Relaxed structures from a DFT study of these cases:
- an O vacancy with added NH near the interface of monoclinic HfO2(001) on amorphous SiO2
- an O vacancy near the interface of monoclinic HfO2(001) on amorphous SiO2

They can include metastable forms and reference structures, such as a clean host or a free molecule. Learned potentials proposed many of the starting structures, and made any amorphous part.

A periodic cell (HHf50NO177Si39), relaxed in r2SCAN:
268
Lattice="11.4649 0 0 0.1224 11.5557 0 0 0 26.6217" pbc="T T T"
O 10.483 1.861 0.12
O 0.528 4.101 0.062
O 2.884 8.658 0.112
O 7.94 8.855 0.125
O 3.447 11.339 0.098
O 1.164 6.753 0.208
O 6.166 4.173 0.307
O 2.78 2.317 0.513
O 9.647 5.325 0.538
O 0.591 9.334 0.528
O 7.457 0.285 0.62
Hf 5.686 11.428 0.683
O 5.455 7.035 0.786
Hf 3.543 6.799 0.983
Hf 9.999 9.04 0.995
Hf 0.779 2.256 1.233
Hf 7.765 4.517 1.256
Hf 9.123 0.81 1.419
Hf 4.731 3.206 1.375
Hf 0.134 5.607 1.591
Hf 2.412 10.123 1.566
Hf 6.827 8.016 1.696
O 1.197 0.341 1.79
O 8.322 2.716 1.832
O 3.622 4.909 1.757
O 5.865 9.763 1.902
O 10.639 7.381 2.02
O 5.479 1.471 2.357
O 10.135 10.717 2.419
O 0.916 3.802 2.545
O 7.755 6.194 2.474
O 3.3 8.387 2.586
O 8.622 8.699 2.747
O 10.82 1.772 2.755
O 6.306 4.048 2.834
O 1.699 6.305 2.81
O 3.861 10.993 2.792
O 3.548 2.875 3.226
O 10.327 5.141 3.24
O 8.139 0.582 3.295
O 1.245 9.762 3.28
O 5.905 7.618 3.518
Hf 0.217 0.031 3.674
Hf 7.155 2.326 3.703
Hf 2.634 4.644 3.695
Hf 9.506 7.001 3.734
Hf 4.852 9.386 3.764
Hf 3.982 1.085 4.035
Hf 1.784 7.964 4.138
Hf 8.68 10.335 4.125
Hf 10.866 3.382 4.165
Hf 6.335 5.718 4.185
O 1.944 0.809 4.419
O 8.865 3.04 4.545
O 4.333 5.431 4.469
O 6.67 10.066 4.48
O 11.24 7.581 4.589
O 5.876 1.348 5.051
O 1.314 3.672 5.088
O 8.234 5.962 5.129
O 10.56 10.585 5.08
O 3.659 8.283 5.167
O 11.156 1.501 5.359
O 6.617 3.815 5.401
O 2.073 6.117 5.407
O 8.968 8.425 5.404
O 4.39 10.759 5.365
O 3.603 2.085 5.892
O 1.377 9.025 5.922
O 10.502 4.43 5.957
O 8.292 11.357 5.952
O 5.97 6.623 6.066
Hf 1.602 1.772 6.289
Hf 6.295 10.998 6.322
Hf 8.492 4.079 6.375
Hf 3.94 6.393 6.374
Hf 10.869 8.667 6.366
Hf 5.326 2.773 6.724
Hf 9.912 0.458 6.763
Hf 0.779 5.111 6.772
Hf 7.708 7.381 6.81
Hf 3.126 9.688 6.753
O 4.367 4.556 7.11
O 6.732 9.168 7.116
O 2.178 11.494 7.074
O 9.026 2.295 7.229
O 11.351 6.918 7.268
O 6.237 1.079 7.704
O 1.63 3.398 7.675
O 10.896 10.309 7.698
O 8.585 5.685 7.778
O 4.02 7.995 7.766
O 0.117 1.309 7.957
O 7.027 3.645 8.012
O 2.454 5.949 8.024
O 4.796 10.563 7.959
O 9.365 8.228 8.079
O 4.256 2.444 8.509
O 2.01 9.329 8.506
O 8.832 0.11 8.577
O 11.13 4.763 8.599
O 6.694 7.092 8.693
Hf 1.144 11.151 8.9
Hf 7.888 1.906 8.981
Hf 3.348 4.248 8.958
Hf 5.689 8.865 8.969
Hf 10.259 6.573 9.101
Hf 4.725 0.638 9.325
Hf 0.126 2.948 9.326
Hf 7.125 5.244 9.433
Hf 2.53 7.579 9.44
Hf 9.418 9.859 9.412
O 2.744 0.266 9.737
O 5.124 4.956 9.791
O 7.415 9.593 9.754
O 9.642 2.326 10.009
O 0.548 7.143 9.99
O 1.956 3.289 10.228
O 11.31 10.218 10.299
O 6.565 0.889 10.358
O 8.982 5.474 10.418
O 4.458 7.775 10.356
O 0.529 1.11 10.496
O 7.337 3.347 10.579
O 2.884 5.641 10.596
O 5.124 10.266 10.572
O 9.784 8.032 10.796
O 4.275 1.801 11.014
O 2.153 8.845 11.07
O 11.165 3.947 11.183
O 9.036 10.947 11.216
Hf 2.365 1.351 11.544
O 6.75 6.195 11.483
Hf 9.138 3.668 11.633
Hf 4.756 6.022 11.568
Hf 7.079 10.488 11.646
Hf 10.62 0.287 11.69
Hf 0.239 8.357 11.769
Hf 1.416 4.706 11.89
Hf 6.006 2.2 11.985
Hf 3.849 9.478 11.999
O 1.474 6.779 12.424
Hf 8.468 7.066 12.361
O 7.622 8.798 12.39
O 5.012 4.015 12.482
N 2.896 11.193 12.463
O 9.577 1.803 12.793
O 2.501 3.095 12.765
O 7.285 0.639 12.931
O 4.077 7.588 12.939
O 11.418 10.21 12.902
O 7.538 3.117 13.137
O 9.344 5.036 13.091
O 5.531 10.354 13.126
O 0.47 1.004 13.17
O 10.559 7.167 13.202
O 3.231 5.419 13.305
O 4.912 1.415 13.545
Si 3.737 3.865 13.489
H 2.748 11.264 13.462
O 0.439 4.778 13.601
Si 2.616 7.05 13.587
Si 8.215 1.749 13.701
O 2.058 8.747 13.807
Si 10.61 5.645 13.938
Si 0.362 11.291 14.139
Si 5.254 11.521 14.235
O 8.108 6.966 14.352
O 3.956 3.46 14.977
O 4 10.884 15.036
O 10.477 11.136 15.05
O 2.148 6.864 15.19
O 1.526 11.292 15.24
O 8.177 1.693 15.324
O 6.194 0.104 15.447
Si 1.617 8.408 15.377
O 10.46 5.463 15.543
O 11.514 8.735 15.589
O 8.896 9.124 15.675
Si 8.182 7.655 15.785
Si 10.318 9.793 15.972
Si 2.816 10.793 16.085
Si 6.879 1.299 16.268
O 6.701 7.818 16.387
O 5.932 2.61 16.485
Si 4.546 3.45 16.465
O 2.478 9.253 16.46
O 4.714 5.004 16.855
O 8.965 6.866 16.997
Si 10.24 5.886 17.084
O 3.382 2.755 17.334
O 3.014 0.107 17.379
O 10.467 10.224 17.507
O 0.092 6.683 17.621
O 4.511 7.614 17.613
O 7.214 0.707 17.739
Si 5.998 8.27 17.752
Si 4.135 6.063 17.938
O 6.194 9.867 17.857
O 2.552 5.911 18.111
Si 2.924 1.491 18.211
O 10.022 4.682 18.189
O 1.391 1.646 18.663
Si 7.024 10.977 18.704
Si 1.173 6.372 18.79
Si 10.097 10.486 19.052
O 6.583 7.679 19.158
O 8.482 10.486 19.241
O 4.89 5.654 19.308
O 3.958 1.435 19.431
O 10.654 0.326 19.497
Si 10.673 4.368 19.674
O 0.604 5.186 19.729
O 1.406 7.694 19.672
Si 0.31 1.433 19.85
O 10.774 9.313 19.943
O 10.964 2.815 19.974
O 6.036 11.288 19.952
Si 6.08 6.439 20.061
O 7.331 5.467 20.313
Si 0.766 8.892 20.521
O 1.823 10.131 20.457
Si 4.808 0.722 20.595
O 9.742 4.85 20.908
O 1.153 1.004 21.191
O 5.722 1.819 21.335
O 3.67 0.017 21.545
Si 8.278 5.01 21.539
O 5.447 6.868 21.502
Si 2.188 11.255 21.584
O 5.165 4.249 21.986
O 7.683 3.589 22.11
O 0.59 8.472 22.078
Si 6.167 3.017 22.299
Si 5.008 5.748 22.587
O 8.271 6.177 22.69
O 1.716 10.633 23.027
O 3.522 5.89 23.143
Si 0.76 9.348 23.426
O 5.984 2.413 23.802
O 5.986 5.849 23.873
Si 7.388 6.607 23.999
O 10.783 9.822 23.96
O 10.122 0.711 24.342
O 7.121 8.174 24.264
O 11.221 3 24.428
O 1.711 4.673 24.373
O 8.284 10.417 24.509
O 3.49 1.438 24.583
Si 3.215 5.187 24.581
O 1.353 8.431 24.614
O 10.716 5.525 24.765
Si 9.811 10.773 24.815
Si 4.784 2.422 24.866
O 4.154 3.899 24.91
Si 0.327 4.372 25.074
Si 11.078 1.627 25.221
O 8.148 6.033 25.316
Si 7.276 9.42 25.306
O 1.11 1.08 25.69
O 5.944 10.208 25.725
O 3.447 6.21 25.751
Si 9.689 6.237 25.786
Si 2.746 1.105 25.987
O 10.137 7.749 26.015
Si 1.384 8.238 26.211
O 5.218 1.841 26.339
O 9.978 10.78 26.434

A periodic cell (HHf50NO177Si39, charge -2), relaxed in r2SCAN:
268
Lattice="11.4649 0 0 0.1224 11.5557 0 0 0 26.6217" pbc="T T T"
O 10.488 1.85 0.126
O 0.526 4.098 0.064
O 2.856 8.659 0.084
O 7.922 8.845 0.13
O 3.445 11.336 0.098
O 1.144 6.751 0.18
O 6.161 4.185 0.316
O 2.766 2.311 0.518
O 9.623 5.314 0.522
O 0.568 9.325 0.507
O 7.442 0.262 0.641
Hf 5.665 11.419 0.729
O 5.423 7.041 0.783
Hf 3.512 6.797 0.977
Hf 9.98 9.028 1.001
Hf 0.772 2.24 1.25
Hf 7.76 4.497 1.273
Hf 9.112 0.793 1.436
Hf 4.73 3.21 1.408
Hf 0.121 5.6 1.597
Hf 2.392 10.107 1.568
O 3.602 4.904 1.743
Hf 6.806 7.995 1.711
O 1.183 0.324 1.787
O 8.307 2.691 1.825
O 5.854 9.745 1.91
O 10.616 7.365 2.006
O 5.465 1.45 2.369
O 10.122 10.693 2.415
O 0.903 3.786 2.55
O 7.734 6.174 2.477
O 3.281 8.37 2.569
O 8.603 8.677 2.748
O 10.806 1.748 2.759
O 6.288 4.021 2.837
O 1.681 6.291 2.8
O 3.851 10.976 2.785
O 3.543 2.867 3.241
O 10.316 5.124 3.23
O 8.135 0.563 3.31
O 1.233 9.745 3.279
O 5.884 7.596 3.522
Hf 0.196 0.01 3.693
Hf 7.135 2.302 3.724
Hf 2.608 4.632 3.715
Hf 9.486 6.983 3.748
Hf 4.827 9.366 3.783
Hf 3.959 1.063 4.059
Hf 8.653 10.306 4.149
Hf 10.851 3.36 4.182
Hf 6.317 5.695 4.208
Hf 1.761 7.944 4.159
O 1.925 0.787 4.415
O 8.847 3.037 4.518
O 4.316 5.409 4.464
O 6.642 10.043 4.482
O 11.217 7.568 4.576
O 5.861 1.321 5.054
O 1.304 3.647 5.094
O 8.222 5.94 5.128
O 10.542 10.561 5.079
O 3.637 8.263 5.167
O 11.139 1.475 5.367
O 6.598 3.785 5.396
O 2.056 6.088 5.401
O 8.946 8.401 5.4
O 4.364 10.739 5.37
O 3.583 2.034 5.91
O 1.351 8.981 5.934
O 10.483 4.386 5.958
O 8.268 11.292 5.972
O 5.953 6.585 6.075
Hf 1.58 1.723 6.327
Hf 8.469 4.041 6.387
Hf 3.918 6.353 6.396
Hf 10.838 8.631 6.396
Hf 6.261 10.962 6.354
Hf 9.886 0.422 6.789
Hf 5.309 2.738 6.751
Hf 0.766 5.055 6.803
Hf 7.694 7.357 6.843
Hf 3.091 9.662 6.792
O 4.343 4.513 7.105
O 6.699 9.13 7.118
O 2.126 11.449 7.073
O 8.945 2.229 7.162
O 11.317 6.86 7.237
O 6.2 1.032 7.703
O 1.631 3.337 7.687
O 10.872 10.273 7.703
O 8.567 5.638 7.778
O 4.001 7.948 7.766
O 0.081 1.273 7.982
O 6.998 3.609 8.004
O 2.441 5.888 8.019
O 4.761 10.519 7.976
O 9.353 8.198 8.071
O 4.258 2.419 8.533
O 1.998 9.298 8.526
O 8.832 0.097 8.604
O 11.122 4.69 8.588
O 6.699 7.063 8.706
Hf 7.849 1.871 8.987
Hf 3.318 4.195 8.99
Hf 5.676 8.837 9.006
Hf 1.076 11.115 8.975
Hf 10.231 6.509 9.099
Hf 4.655 0.6 9.383
Hf 0.093 2.881 9.387
Hf 7.11 5.195 9.458
Hf 2.526 7.533 9.451
Hf 9.419 9.845 9.477
O 2.663 0.307 9.704
O 5.104 4.909 9.778
O 7.397 9.589 9.755
O 9.574 2.48 9.863
O 0.553 6.995 9.928
O 1.939 3.232 10.258
O 4.478 7.714 10.348
O 11.326 10.071 10.292
O 6.545 0.85 10.358
O 8.974 5.409 10.425
O 0.376 0.989 10.606
O 7.29 3.312 10.584
O 2.877 5.596 10.633
O 5.096 10.235 10.594
O 9.724 7.931 10.742
O 4.226 1.723 11.063
O 2.169 8.705 11.071
O 11.164 3.903 11.225
O 9.066 10.869 11.284
O 6.745 6.111 11.469
Hf 2.222 1.324 11.618
Hf 9.134 3.577 11.641
Hf 4.752 5.97 11.584
Hf 0.198 8.214 11.723
Hf 7.076 10.452 11.677
Hf 5.989 2.166 11.969
Hf 1.405 4.691 11.952
Hf 3.829 9.413 12.047
Hf 10.877 11.484 12.122
Hf 8.457 7.005 12.341
O 7.526 8.708 12.351
N 2.823 11.104 12.37
O 5.013 3.995 12.511
O 1.501 6.762 12.549
O 9.602 1.701 12.779
O 2.501 3.099 12.776
O 11.313 9.745 12.834
O 7.265 0.571 12.937
O 4.168 7.489 12.944
O 7.559 3.026 13.113
O 9.283 4.929 13.123
O 10.514 7.016 13.121
O 0.694 1.019 13.217
O 5.458 10.37 13.18
H 2.299 11.015 13.231
O 3.234 5.382 13.408
Si 3.738 3.824 13.522
O 4.929 1.482 13.55
O 0.411 4.713 13.642
Si 8.238 1.657 13.683
Si 2.695 7.049 13.654
O 2.364 8.817 13.805
Si 10.559 5.554 13.938
Si 5.016 0.025 14.237
O 8.153 6.982 14.348
O 10.534 11.356 14.727
Si 0.14 1.21 14.89
O 3.884 3.376 15.016
O 3.764 11.2 14.965
O 8.138 1.616 15.304
O 2.21 7.014 15.26
Si 1.751 8.61 15.331
O 9.043 9.242 15.416
O 6.056 0.116 15.488
O 0.176 8.913 15.478
O 10.42 5.459 15.552
Si 8.316 7.81 15.7
Si 10.448 10.025 15.667
O 1.255 0.23 15.753
Si 6.83 1.304 16.239
Si 2.744 11.099 16.182
O 5.972 2.68 16.446
Si 4.584 3.506 16.443
O 6.846 7.994 16.35
O 2.509 9.502 16.451
O 4.755 5.093 16.701
O 9.104 7.079 16.956
Si 10.282 5.985 17.061
O 10.444 10.448 17.254
O 3.288 0.223 17.498
O 3.505 2.912 17.475
O 4.612 7.652 17.546
O 0.184 6.712 17.57
O 7.167 0.771 17.735
Si 6.092 8.32 17.716
Si 4.211 6.105 17.842
O 6.213 9.907 17.913
O 2.641 5.961 18.104
O 10.009 4.824 18.213
Si 3.076 1.605 18.299
O 1.526 1.728 18.704
Si 1.244 6.41 18.748
Si 7.062 11.035 18.698
Si 10.167 10.585 18.825
O 6.662 7.668 19.113
O 8.561 10.57 19.146
O 4.999 5.625 19.179
O 10.743 0.387 19.374
O 4.067 1.599 19.565
Si 10.71 4.433 19.65
O 0.655 5.23 19.695
O 1.465 7.72 19.659
O 10.868 9.377 19.677
Si 0.37 1.491 19.8
O 11.005 2.869 19.916
Si 6.136 6.42 19.991
O 6.102 11.331 19.981
O 7.38 5.455 20.305
Si 0.781 8.957 20.416
O 1.866 10.172 20.42
Si 4.881 0.752 20.656
O 9.8 4.875 20.927
O 1.155 1.029 21.179
O 5.434 6.825 21.414
O 3.695 0.032 21.549
O 5.831 1.758 21.482
Si 8.328 5.039 21.542
Si 2.206 11.286 21.559
O 5.198 4.215 21.974
O 0.505 8.573 21.982
O 7.735 3.633 22.16
Si 6.231 3.028 22.364
Si 5.016 5.728 22.531
O 8.294 6.235 22.665
O 1.717 10.646 22.996
O 3.534 5.861 23.104
Si 0.73 9.377 23.373
O 5.997 5.87 23.812
O 6.042 2.487 23.89
O 10.763 9.852 23.936
Si 7.391 6.636 23.973
O 7.102 8.193 24.262
O 10.103 0.725 24.353
O 11.236 2.996 24.433
O 1.708 4.693 24.368
O 8.265 10.425 24.518
O 3.519 1.454 24.599
Si 3.217 5.203 24.565
O 1.313 8.442 24.566
O 10.708 5.515 24.761
Si 9.794 10.782 24.818
Si 4.801 2.45 24.909
O 4.146 3.917 24.923
Si 0.332 4.374 25.08
Si 11.083 1.624 25.228
O 8.142 6.037 25.279
Si 7.257 9.429 25.322
O 1.117 1.063 25.669
O 3.443 6.248 25.715
O 5.926 10.216 25.739
Si 9.675 6.232 25.776
Si 2.75 1.105 25.99
O 10.119 7.745 25.999
Si 1.358 8.238 26.175
O 5.214 1.855 26.378
O 9.964 10.774 26.433

A periodic cell (HHf50NO177Si39, charge +5, net moment 1 μB), relaxed in r2SCAN:
268
Lattice="11.4649 0 0 0.1224 11.5557 0 0 0 26.6217" pbc="T T T"
O 0.553 4.067 0.025
O 10.495 1.798 0.097
O 1.269 6.716 0.121
O 2.941 8.63 0.103
O 7.953 8.793 0.098
O 3.454 11.31 0.089
O 6.143 4.135 0.302
O 2.799 2.272 0.544
O 9.669 5.249 0.525
O 0.629 9.261 0.494
O 7.461 0.205 0.632
Hf 5.689 11.362 0.646
O 5.368 6.977 0.756
Hf 10.009 8.977 0.946
Hf 3.479 6.787 1.113
Hf 0.789 2.193 1.191
Hf 7.77 4.444 1.205
Hf 9.138 0.74 1.38
Hf 4.732 3.154 1.382
Hf 2.423 10.093 1.539
Hf 0.115 5.52 1.563
Hf 6.806 7.942 1.616
O 1.194 0.275 1.786
O 8.305 2.638 1.809
O 3.62 4.859 1.777
O 5.852 9.681 1.89
O 10.686 7.317 2.005
O 5.479 1.419 2.391
O 7.752 6.13 2.426
O 10.149 10.645 2.417
O 0.917 3.75 2.532
O 3.296 8.325 2.596
O 10.83 1.714 2.738
O 8.615 8.623 2.702
O 6.311 3.989 2.816
O 1.718 6.266 2.769
O 3.863 10.927 2.798
O 10.339 5.073 3.211
O 8.158 0.512 3.293
O 3.544 2.812 3.27
O 1.262 9.696 3.295
O 5.895 7.532 3.481
Hf 7.142 2.239 3.649
Hf 0.332 11.509 3.64
Hf 2.619 4.566 3.678
Hf 9.495 6.932 3.665
Hf 4.86 9.309 3.739
Hf 3.977 1.008 4.027
Hf 10.86 3.299 4.129
Hf 6.326 5.643 4.127
Hf 1.763 7.898 4.133
Hf 8.682 10.255 4.073
O 1.94 0.729 4.438
O 8.857 3.002 4.504
O 4.322 5.363 4.472
O 6.667 9.994 4.462
O 11.227 7.511 4.579
O 5.867 1.257 5.059
O 1.303 3.566 5.113
O 8.217 5.884 5.093
O 10.561 10.485 5.079
O 3.65 8.188 5.183
O 11.141 1.419 5.342
O 6.583 3.726 5.379
O 2.048 6.013 5.402
O 8.941 8.336 5.368
O 4.366 10.652 5.372
O 8.292 11.257 5.94
O 3.597 1.963 5.961
O 10.492 4.356 5.957
O 1.375 8.891 5.994
O 5.965 6.532 6.067
Hf 1.593 1.665 6.271
Hf 8.472 4.027 6.295
Hf 3.943 6.31 6.326
Hf 10.846 8.579 6.322
Hf 6.29 10.938 6.265
Hf 9.912 0.38 6.694
Hf 5.332 2.69 6.697
Hf 0.757 5.009 6.742
Hf 7.702 7.311 6.745
Hf 3.126 9.594 6.756
O 8.992 2.222 7.147
O 4.328 4.46 7.134
O 6.696 9.08 7.102
O 2.11 11.349 7.087
O 11.314 6.805 7.255
O 6.225 1.001 7.691
O 1.636 3.317 7.738
O 10.902 10.229 7.701
O 8.564 5.639 7.755
O 4.019 7.888 7.817
O 4.771 10.488 7.936
O 0.103 1.239 7.966
O 7.004 3.601 7.974
O 2.437 5.889 8.021
O 9.354 8.169 8.034
O 8.858 0.078 8.53
O 4.315 2.374 8.613
O 11.161 4.682 8.667
O 6.66 7.027 8.735
O 2.062 9.223 8.699
Hf 7.909 1.855 8.859
Hf 3.299 4.094 8.907
Hf 5.696 8.802 8.9
Hf 1.081 11.023 8.889
Hf 10.217 6.478 9.023
Hf 4.705 0.512 9.287
Hf 0.112 2.826 9.342
Hf 9.413 9.818 9.308
Hf 7.057 5.167 9.374
Hf 2.505 7.369 9.386
O 2.702 0.247 9.673
O 7.434 9.632 9.656
O 5.034 4.856 9.842
O 9.606 2.386 9.926
O 0.498 7.218 9.982
O 6.581 0.838 10.294
O 2.026 2.954 10.342
O 8.912 5.365 10.345
O 11.229 10.048 10.335
O 0.423 0.932 10.532
O 7.293 3.281 10.526
O 4.299 7.689 10.549
O 5.191 10.198 10.492
O 2.707 5.448 10.585
O 9.541 7.922 10.789
O 9.008 11.016 11.116
O 4.319 1.417 11.21
O 11.229 3.744 11.282
Hf 2.325 1.165 11.461
O 1.939 9.948 11.504
Hf 7.116 10.664 11.452
Hf 9.178 3.694 11.557
Hf 4.633 5.746 11.638
O 6.638 6.004 11.553
Hf 11.438 8.313 11.709
Hf 6.134 2.236 11.834
Hf 10.582 0.176 11.863
Hf 1.562 4.388 11.99
O 6.842 8.682 12.1
N 2.949 10.351 12.087
Hf 4.814 9.022 12.17
Hf 8.25 7.029 12.294
O 1.729 7.539 12.378
O 4.899 3.809 12.514
O 10.64 9.9 12.815
O 7.282 0.771 12.874
O 9.694 1.727 12.899
O 2.512 2.761 12.906
O 7.648 3.164 13.041
O 9.32 5.18 12.953
O 0.85 0.533 13.061
O 3.039 5.42 13.138
O 5.555 10.687 13.091
O 10.486 7.299 13.213
O 4.228 7.474 13.248
O 0.492 5.159 13.415
Si 3.952 3.037 13.639
Si 2.673 6.962 13.562
H 10.137 9.691 13.618
O 4.811 1.619 13.721
Si 8.269 1.813 13.721
Si 10.556 5.774 13.874
O 8.004 7.211 14.222
O 1.523 9.854 14.281
Si 5.116 0.1 14.361
Si 0.903 11.353 14.526
O 2.175 7.426 15.026
O 3.976 10.985 15.049
O 3.827 3.638 15.069
O 10.84 11.186 15.083
O 8.196 1.791 15.325
O 10.393 5.418 15.428
O 9.038 9.294 15.357
O 6.233 0.264 15.467
Si 1.573 8.841 15.574
O 1.655 0.495 15.687
Si 8.254 7.867 15.688
O 11.504 8.811 16.057
Si 10.343 9.951 16.074
Si 6.898 1.472 16.33
Si 2.988 11.145 16.334
O 5.942 2.785 16.389
O 6.833 8.061 16.38
Si 4.569 3.662 16.523
O 2.479 9.633 16.668
O 4.801 5.226 16.786
O 9.123 7.062 16.799
Si 10.284 5.944 16.984
O 0.221 6.612 17.411
O 3.531 0.383 17.542
O 3.492 3.023 17.518
O 10.042 10.48 17.524
O 4.625 7.794 17.583
O 7.186 0.902 17.797
Si 6.115 8.428 17.785
Si 4.225 6.251 17.92
O 6.322 10.018 17.878
O 9.988 4.826 18.141
O 2.643 6.1 18.059
Si 3.085 1.726 18.385
O 1.505 1.629 18.645
Si 1.214 6.475 18.688
Si 6.989 11.174 18.797
Si 9.989 10.687 19.136
O 6.673 7.779 19.172
O 4.962 5.785 19.271
O 10.689 0.464 19.467
O 1.316 7.856 19.497
O 8.408 10.781 19.48
Si 10.706 4.486 19.609
O 0.628 5.322 19.647
O 3.956 1.805 19.717
Si 0.372 1.539 19.816
O 11.063 2.941 19.837
O 10.712 9.45 19.884
O 5.866 11.428 19.913
Si 6.148 6.53 20.07
O 7.377 5.535 20.321
Si 0.712 9.003 20.438
O 1.766 10.243 20.427
Si 4.764 0.85 20.737
O 9.79 4.901 20.875
O 1.141 1.119 21.2
Si 8.334 5.043 21.525
O 5.479 6.893 21.519
O 3.611 0.078 21.6
O 5.796 1.754 21.568
Si 2.13 11.338 21.583
O 5.197 4.248 21.997
O 0.57 8.51 21.986
O 7.739 3.627 22.108
Si 6.24 3.058 22.373
Si 5.044 5.752 22.579
O 8.323 6.174 22.716
O 1.625 10.687 23.011
O 3.558 5.888 23.177
Si 0.742 9.345 23.356
O 6.078 2.575 23.931
O 5.999 5.833 23.887
Si 7.407 6.579 23.994
O 10.759 9.704 23.976
O 7.139 8.145 24.248
O 10.171 0.625 24.315
O 1.676 4.615 24.296
O 11.204 2.936 24.4
Si 3.163 5.115 24.53
O 1.417 8.437 24.536
O 8.275 10.413 24.518
O 3.547 1.473 24.593
O 10.7 5.465 24.736
Si 9.819 10.707 24.791
Si 4.835 2.458 24.917
O 4.126 3.922 25.034
Si 0.302 4.306 25.025
Si 11.097 1.563 25.189
O 8.131 6.005 25.35
Si 7.282 9.384 25.274
O 1.144 1.081 25.702
O 5.94 10.143 25.726
O 3.214 6.181 25.779
Si 9.685 6.166 25.766
Si 2.786 1.092 25.972
O 10.185 7.658 26.03
Si 1.464 8.251 26.119
O 5.232 1.805 26.38
O 9.99 10.718 26.427
